Crystal & Case & Method & Remark & ¹¹⁵In nuclear quadrupole coupling constant (C_Q) [MHz] \\
\hline
amorphous mixed oxide of indium, gallium and zinc in the atomic proportions 2:2:1 & In atom (bonded to 6 O at 2.11 to 2.27 Å), no defects, quench #5 & LAK on r²SCAN geometries & such values missed their lab check, which had only other elements; a learned potential made the glass & -129 \\
a-In-Ga-O (cation ratio In:Ga = 3:1) & In atom (bonded to 5 O; 3.71 Å from the defect) at an O vacancy (charge 0; the missing O was bonded to 1 In and 2 Ga; nearest metals Ga at 2.0 Å, In at 2.0 Å, Ga at 2.7 Å, Ga at 3.2 Å and In at 3.5 Å) & HSE06 on r²SCAN geometries & such values missed their lab check, which had only other elements; a learned potential made the glass & 316 \\
a-InGaZnO4 (low density, 4.75 g/cc) & In atom (bonded to 6 O at 2.10 to 2.65 Å), no defects, quench #2 & r²SCAN with semicore states & such values missed their lab check, which had only other elements; a learned potential made the glass & 324 \\
amorphous mixed oxide of indium, gallium and zinc in the atomic proportions 3:1:2 & In atom (bonded to 5 O at 2.01 to 2.27 Å), no defects, quench #5 & r²SCAN with semicore states & such values missed their lab check, which had only other elements; a learned potential made the glass & -274 \\